formula	system	method	remark	result
amorphous HfO2 with 6.7 OH/nm²	HfCl4 adsorbed on a full inhibitor layer of benzoic acid (bound by PhCOOH + OH* → C7H5O2* + H2O; 5.0 per nm²), 1.19 nm² cell	HSE06-D3(BJ)//r²SCAN+rVV10	not checked against measurements; one patch of a glass that a learned potential made	molecular adsorption energy (negative if bound) -0.54 eV
TiN(100) (clean surface)	MoCl5 adsorbed on a full inhibitor layer of 1,2-ethanedithiol (bound by ethanedithiol → C2H5S2* + ½ H2; 3.4 per nm²), less one molecule per cell,, 1.78 nm² cell, gas at 10 Pa	transition-state theory on optB88-vdW//r²SCAN+rVV10	not checked against measurements; the reference layer relaxed to a lower form; with estimated vibrations	log10 of the equilibrium fractional coverage by the intact molecule, ignoring reactions (400 °C) 0.0
clean W(110)	reaction Hf(NMe2)4 → C8H23HfN4* + H* (by C-H scission; Hf(NMe2)4 = tetrakis(dimethylamido)hafnium) at a full inhibitor layer of phenol (bound by phenol → C6H5O* + ½ H2; 2.7 per nm²), less one molecule per cell,, 1.48 nm² cell, gas at 10 Pa	transition-state theory on r²SCAN+rVV10	not checked against measurements; an unconfirmed saddle; assumes that the H is carried off; its electronic state is in doubt; with estimated vibrations	log10 of the net rate per site in s⁻¹, ignoring competing reactions (150 °C) 0.1; log10 of the net rate per site in s⁻¹, ignoring competing reactions (250 °C) -1.3; log10 of the net rate per site in s⁻¹, ignoring competing reactions (350 °C) -2.1
bare Ru(0001)	tetrakis(dimethylamido)hafnium adsorbed on a full inhibitor layer of 1,3-diisopropylimidazol-2-ylidene (bound by IiPr → C9H15N2* + ½ H2; 1.9 per nm²), 1.57 nm² cell	optB88-vdW//r²SCAN+rVV10	not checked against measurements	molecular adsorption energy (negative if bound) -0.95 eV
amorphous SiO2 at 4.1 OH·nm⁻² bearing the O-Co(CO)2* species left when CoCp(CO)2 reacts with O-H* and gives off C5H6	reaction Co(CO)2* + H2 → CoH(CO)2* + H* (with that H on an atom that held the fragment), 1.45 nm² cell	optB88-vdW//r²SCAN+rVV10	not checked against measurements; one patch of a glass that a learned potential made; other bonds change too; the precursor's own reaction is doubtful; the slab has a lower form	reaction energy (from the separated reactants to the adsorbed products) 0.20 eV
clean Cu(111)	bis(acetylacetonato)dioxomolybdenum adsorbed, 1.48 nm² cell	transition-state theory on rev-vdW-DF2//r²SCAN+rVV10	this method missed its lab check on desorption	Arrhenius activation energy of molecular desorption (250 °C) 1.31 eV; log10 of the rate constant of molecular desorption in s⁻¹ (150 °C) 3.5; log10 of the rate constant of molecular desorption in s⁻¹ (250 °C) 6.5; log10 of the rate constant of molecular desorption in s⁻¹ (350 °C) 8.5; log10 of the rate constant of molecular desorption in s⁻¹ (450 °C) 10.0